Crystal  Symmetry  Case  Theory  Remark  Result  measured
Mg3Zn3Al4N8  C2  +3% uniaxial strain along [010], other dimensions held  DFT (r2SCAN)  -  theoretical minimum direct energy gap 2.433 eV  -
rhombohedral ordered CoGe0.25Si0.75  R3  +0.5% [0001] uniaxial strain  DFT (PBEsol)  -  theoretical band gap 0.0 eV  -
hexagonal HfPt6Si6  P6/mmm  pressure: 2.5 GPa  DFT (PBEsol)  -  relative volume change -1.234 %  -
Bi2Se2Te  -  2D form  DFT (PBE)  -  theoretical minimum direct energy gap 1.188 eV  -
orthorhombic ScIn2GaN4  Cmmm  +1.2% isotropic strain within the (001) plane  CHGNet 0.3.0+D3(BJ) (machine-learned potential)  -  E_strain 1.615 meV/atom; average in-plane normal stress (+ tensile, − compressive) 1.850 GPa  -
tetragonal Ga3As2Sb  I-4m2  -  DFT (r2SCAN)  -  elastic Debye temperature θ_D 316.4 K  -
L12 Ni3Si  -  -  DFT (PBEsol)  -  theoretical band gap 0.0 eV  band gap = 0 eV (metallic, no gap)
O3-NaCoO2  R-3m  -  hybrid DFT (HSE06)  -  theoretical band gap 4.0 eV  -
trigonal InScNP  P3m1  -  DFT (LDA)  without LO-TO splitting  maximum zone-center phonon frequency (no LO-TO splitting) 482 cm⁻¹  -
orthorhombic Ta2Mo2Co11Ni  Amm2  -2.25% isotropic strain within the (001) plane  DFT (PBEsol)  -  volume per atom 11 Å^3/atom  -
trigonal ordered Hg0.5Zn0.5Se  P3m1  P3m1 site ordering, fraction of unlike pairs = 38%  PET-MAD-S 1.6 (machine-learned potential)  -  ΔE_f -0.5 eV per atom  -
AlB3N4  Pmm2  at 6 GPa  GFN1-xTB (tight binding)  -  theoretical minimum direct energy gap 1.440 eV  -